Calculated properties

We ran r2SCAN+rVV10 on rhombohedral Cs3C8 (space group R-3m, #166) and found that its energy of formation is -0.05 eV per atom.